Calculated properties

At the r2SCAN+rVV10 level, the Im-3m Cr(111)/Fm-3m Cs₂PbCl₆(111) interface (remark: this method failed a lab check: work of separation) shows a work of interfacial separation of 2.38 J m-2.

At the r2SCAN+rVV10 level, the I4/mmm Pt₂Si(101)/P2₁/c La₂SiO₅(100) interface (remark: this method failed a lab check: work of separation) shows a work of interfacial separation of 1.31 J m-2.

According to r2SCAN+rVV10, the R-3 TiNb₃O₆(11-20)/P-3m1 La₂O₃(0001) interface has a work of interfacial separation of 1.23 J m-2, a minimum interfacial distance of 1.81 Å and an interface dipole barrier of 1.63 eV.

According to r2SCAN+rVV10, the Fm-3m Co₂FeSi(110)/P-43m Cu₃VS₄(110) interface (remark: this method failed a lab check: work of separation) has a work of interfacial separation of 1.47 J m-2.

According to r2SCAN+rVV10, the Fm-3m KI(110)/P6₃/mmc WSe₂(0001) interface has a work of interfacial separation of 0.225 J m-2, a minimum interfacial distance of 3.61 Å and an interface dipole barrier of -0.131 eV.

According to r2SCAN+rVV10, the R3m MoS₂(0001)/P6₃/mmc MoSe₂(0001) interface, fit 2 has a work of interfacial separation of 0.311 J m-2, a minimum interfacial distance of 3.46 Å and an interface dipole barrier of 0.172 eV.

According to r2SCAN+rVV10, the P4₂/mnm MoO₂(001)/I4/mmm Sr₄P₂O(001) interface (remark: this method failed a lab check: work of separation) has a work of interfacial separation of 2.32 J m-2.

According to r2SCAN+rVV10, the Pnma YCuS₂(001)/F-43m GaAs(111)B interface, fit 2 has a work of interfacial separation of 0.497 J m-2, a minimum interfacial distance of 2.22 Å and an interface dipole barrier of 0.303 eV.

At the r2SCAN+rVV10 level, Fm-3m ScAs(100) on P-3m1 Ta2C(0001), fit 3 shows a work of interfacial separation of 3.21 J m-2, a minimum interfacial distance of 2.64 Å and a work function of ScAs minus that of Ta₂C of -0.706 eV.

According to r2SCAN+rVV10, the I4₁/amd WB(001)/Pmmm KAuO₂(001) interface (remark: this method failed a lab check: work of separation) has a work of interfacial separation of 0.382 J m-2.

At the r2SCAN+rVV10 level, Cmcm ScGe2(021) on Cmcm ZrGe2(021) shows a work of interfacial separation of 2.76 J m-2, a minimum interfacial distance of 2.55 Å and a work function of ScGe₂ minus that of ZrGe₂ of -0.122 eV.

At the r2SCAN+rVV10 level, the Fm-3m Au(110)/Pmn2₁ Cu₂CdSiS₄(010) interface (remark: this method failed a lab check: work of separation) shows a work of interfacial separation of 0.903 J m-2.